First-principles data

Compound	Space group	Theory	Remark	Energy of mixing from InAlPAs and InAlPSb in the Pmm2 structure [meV/atom]
In3Al3P3SbAs2	#6	LDA	doubtful: it includes the strain energy of another functional's geometry	6.083